First-principles data

With ωB97M-V//PBE0-D3(BJ), we obtain for gaseous Fe(dmae)3 (dmae: 2-dimethylaminoethoxo) a ground-spin-state multiplicity of 6.

With r²SCAN+rVV10//rev-vdW-DF2, we obtain for NH2NH* dissociation to NHNH* + H* at the (321) surface of molybdenum (remark: not checked against measurements) a Δ_rE for separately adsorbed species of -0.84 eV.

Calculations on Ge substituting for Mg in MgO (charge state +2, free-carrier scattering neglected, defect concentration 1 × 10²⁰ cm⁻³) with HSE06 (partly with r²SCAN force constants) + T-matrix and Boltzmann transport (remark: the same calculation in r2SCAN missed its lab check on dopants that give free carriers; the defect's scattering is probably a little low) yield a κ_L (300 K, defect IFC perturbation only) of 47.4 W m⁻¹ K⁻¹.

With ωB97M-V//ωB97X-D3(BJ), we obtain for the dissociation of HfI2⁻ into HfI⁻ and I in the gas phase (remark: not checked against measurements; includes a large, rough spin-orbit shift) a fragmentation energy at 0 K of 4.39 eV.

With r²SCAN+rVV10, we obtain for the reaction F(g) → F(surface) on diamond(100) slab with F surface coverage of 23.7 atoms per square nanometre, built from the bare (2×1) surface with symmetric dimers (1.01 nm² surface cell) (remark: this method missed its lab check on metals; a rebuilt layer, which a real surface needn't reach; r2SCAN+rVV10's magnetism here may be an artefact) a mean differential reaction energy over the range from zero to this coverage of -3.98 eV.

Calculations on an O atom (neighbours Ga at 1.94 Å (which has 5 O), Zn at 1.96 Å (4 O), In at 2.21 Å (6 O), In at 2.25 Å (5 O); 2.45 Å from the defect) at an O vacancy (charge 0; the missing O was bonded to 3 In and 1 Zn; nearest metals In at 1.9 Å, In at 2.2 Å, Zn at 2.3 Å, In at 2.3 Å and Zn at 3.2 Å) in amorphous 4:2:3 indium-gallium-zinc oxide with r²SCAN with half a core hole (remark: such values missed their lab check; a learned potential made the glass; it may ionize in a larger cell) yield a change in oxygen K-edge X-ray absorption onset energy from that of the same atom without the defect of -0.28 eV and an O K-edge XAS centroid shift vs. the same atom in the defect-free structure of -0.16 eV.

With harmonic transition-state theory on rev-vdW-DF2, we obtain for *AlClI2 → *AlClI + *I on the Al/Co-terminated CoAl(110) facet (remark: this method missed its lab check on barriers; a bond is so stretched that an adsorbate may be little more than its pieces) a log10 k_b (s⁻¹ per site, unit coverages) at 300 °C of 6.9.

With r²SCAN, we obtain for an O atom (bonded to 2 In and 1 Ga; to 3 In and 1 Ga without the defect; 3.33 Å from the defect) at an O vacancy holding one H (charge -1; as H on metal; the missing O was bonded to 3 In and 1 Ga; nearest metals Ga at 1.9 Å, In at 2.6 Å, In at 2.7 Å, In at 3.1 Å and Ga at 3.2 Å) in amorphous InGaZnO4 of low density (5.53 g/cm³) (remark: such values missed their lab check; a learned potential made the glass; metals trap two of the electrons, and in HSE06 such forms are almost never as stable as charge +1; includes a lasting rearrangement of the glass) a ¹⁷O quadrupole coupling constant (C_Q) of 5.25 MHz and an asymmetry parameter η of the electric field gradient tensor of 0.52.

Calculations on HCl_ads → Cl_ads + H_ads on the (0001) surface of ruthenium with rev-vdW-DF2 (remark: this method missed its lab check; no saddle was found on the path) yield an activation energy along the proposed path, from the adsorbed reactant of 0.14 eV and an E_a,app along the proposed path (gas-phase reactant as reference) of -0.22 eV.

Calculations on fcc Ir symmetric tilt Σ5 (210)/[001] GB with S solute (most open Ir substitutional site, solute coverage 1/0.83 nm⁻²) with r²SCAN (remark: this method missed its lab check) yield a segregation energy relative to a substitutional site in bulk Ir (negative = favorable segregation) of -1.46 eV.

With r²SCAN+rVV10, we obtain for bare m-HfO2(001) in a rearranged geometry after 1:2 exchange of oxygen for fluorine at 8.5 O sites/nm² (1.05 nm² surface cell) (remark: a rebuilt layer, which a real surface needn't reach) a modification-induced vacuum level shift, measured against the potential deep inside the slab of 1.28 eV.

With r²SCAN, we obtain for the Σ5 (430)/(100)[001] asymmetric tilt grain boundary in fcc Ag (remark: not checked against measurements) a W_sep referenced to bulk-cut surfaces after relaxation of 1.58 J/m2 and a work of separation of the perfect crystal along the grain boundary planes of 2.12 J/m2.

Calculations on CoSi2 (Fm-3m) (C1 (fluorite) structure, fully relaxed tensile deformation in the [111] direction) with r²SCAN yield a transverse strain perpendicular to the loading direction and to [1-10] at 1% tensile strain of -0.3 %, a transverse strain perpendicular to the loading direction and to [1-10] at 2.5% tensile strain of -0.7 %, a transverse strain perpendicular to the loading direction and to [1-10] at 5% tensile strain of -1.4 %, a transverse strain perpendicular to the loading direction and to [1-10] at 7.5% tensile strain of -2.2 % and a transverse strain perpendicular to the loading direction and to [1-10] at 8.8% tensile strain of -2.6 %.

With optB88-vdW//rev-vdW-DF2, we obtain for Mo(NH3)F2* rearrangement to Mo(NH2)(HF)F* over Mo/N-terminated β-Mo2N(001) (remark: this method puts whole depositions too far uphill) a Δ_rE for separately adsorbed species of 0.95 eV.

Calculations on the reaction O-H* + Hf(NMe2)4 → O-Hf(NMe2)3* + HNMe2 (Hf(NMe2)4 = tetrakis(dimethylamido)hafnium) at a full inhibitor layer of (dimethylamino)trimethylsilane (bound by SiMe3(NMe2) + H* → SiC3H9* + C2H7N; 2.0 per nm²), less one molecule per cell, on beta-Si3N4 (0001) with 6.0 OH and 6.0 NH groups per nm² (1.50 nm² supercell) with ωB97M-V//r²SCAN+rVV10 (remark: not checked against measurements; the slab has a lower form) yield an adsorbed-product state energy with respect to the isolated reactants of -2.63 eV and a net reaction energy with reactants and products at infinite separation of -2.05 eV.

With r²SCAN+rVV10, we obtain for an m-ZrO2 (110) slab in vacuum (P21/c, 12 cation layers) (unpassivated) (remark: not checked against measurements) an avg. bond length (cation layer no. 1 from the surface, top/bottom avg.) of 2.079 Å, an avg. bond length (cation layer no. 2 from the surface, top/bottom avg.) of 2.137 Å, an avg. bond length (cation layer no. 3 from the surface, top/bottom avg.) of 2.135 Å, an avg. bond length (cation layer no. 4 from the surface, top/bottom avg.) of 2.141 Å, an avg. bond length (cation layer no. 5 from the surface, top/bottom avg.) of 2.142 Å and an avg. bond length (cation layer no. 6 from the surface, top/bottom avg.) of 2.142 Å.

Calculations on the gas-phase reaction SiH2Br2 + NH3 → SiHBr2(NH2) + H2 with transition-state theory on ωB97M(2)//PBE0-D3(BJ) (remark: not checked against measurements; the barrier from the reactants' complex may be much higher) yield a log10 of the effective first-order rate constant in s⁻¹ for 100 Pa of coreactant at 200 °C of -14.1, a log10 of the effective first-order rate constant in s⁻¹ for 100 Pa of coreactant at 300 °C of -11.1 and a log10 of the effective first-order rate constant in s⁻¹ for 100 Pa of coreactant at 400 °C of -9.0.

Calculations on the reaction O-[C4H12NSi]* + Hf(NMe2)4 → O-Hf(NMe2)3* + [C4H12NSi]NMe2* (Hf(NMe2)4 = tetrakis(dimethylamido)hafnium) at a full inhibitor layer of bis(dimethylamino)dimethylsilane (bound by SiMe2(NMe2)2 + H* → SiC4H12N* + C2H7N; 2.0 per nm²), less one molecule per cell, on non-crystalline TiO2 with 4.1 surface OH groups per square nanometer (1.46 nm² supercell, gas pressure 10 Pa) with transition-state theory on HSE06-D3(BJ)//r²SCAN+rVV10 (remark: not checked against measurements; from a constrained structure, not a true saddle; one patch of a glass that a learned potential made; the true top may be higher; with estimated vibrations) yield a decadic logarithm of the rate coefficient in s⁻¹ for reaction out of the adsorbed state at 250 °C of -4.0.

With LAK, we obtain for IrZr (Cmcm) (remark: not checked against measurements) a ballistic conductance per unit area across the (001) plane of 0.348 ×10¹⁵ S/m², a ballistic conductance per unit area across the (100) plane of 0.614 ×10¹⁵ S/m², a ballistic conductance per unit area across the (010) plane of 0.192 ×10¹⁵ S/m², a ballistic conductance per unit area across the (110) plane of 0.607 ×10¹⁵ S/m², a ballistic conductance per unit area across the (101) plane of 0.550 ×10¹⁵ S/m² and a ballistic conductance per unit area across the (011) plane of 0.342 ×10¹⁵ S/m².

With rev-vdW-DF2//r²SCAN+rVV10, we obtain for the reaction Te (adatom) + As (top layer) → Te (top layer) + As (adatom) (an adatom's exchange into the top layer) on clean (110)-oriented InAs surface (1.57 nm² surface cell) (remark: not checked against measurements) a reaction energy ΔE of 0.34 eV and a ΔE_rxn, product at the best site found of 0.28 eV.

With RPBE//r²SCAN+rVV10, we obtain for the removal of one surface atom as RuBr4(g) on initially bare RuAl(110), after adsorbing 8.0 Br per nm² (1.00 nm² cell) (remark: not checked against measurements; an upper bound; r2SCAN+rVV10's magnetism here may be an artefact) an E_rem, lowest value among the sites found, any ligands sourced from the surface of 4.50 eV.

Calculations on the reaction Rh(CH3C(O)CHC(CH2)O)* → Rh* + CH3C(O)CHC(CH2)O* on Si-terminated MnP-type RhSi(011) (axes b < a < c) with RPBE//rev-vdW-DF2 (remark: this method puts whole depositions too far uphill) yield a Δ_rE for separately adsorbed species of 0.26 eV.

Calculations on a polar o-phase (Pca21) Hf0.5Zr0.5O2 (111) film with 5 layers of metal ions and vacuum on both sides (polar axis [001], Hf planes alternating with Zr planes, O → 2 F substitution at a coverage of 4 per 45 Å² on each surface) with r²SCAN+rVV10 (remark: not checked against measurements; the k-mesh can miss a band edge) yield a bulk-based EA of the positively polarized surface of 4.11 eV and an electron affinity from the bulk CBM at the negative polar surface of 4.80 eV.

With harmonic free energies on optB88-vdW//rev-vdW-DF2, we obtain for atomic N adlayer on Co(0001) (surface cell area 0.85 nm²) (remark: not checked against measurements; rough, and ignores reactions) a coverage in equilibrium with 10 Pa of N2 at 200 °C of 0.0 per nm², a coverage in equilibrium with 10 Pa of N2 at 300 °C of 0.0 per nm² and a coverage in equilibrium with 10 Pa of N2 at 400 °C of 0.0 per nm².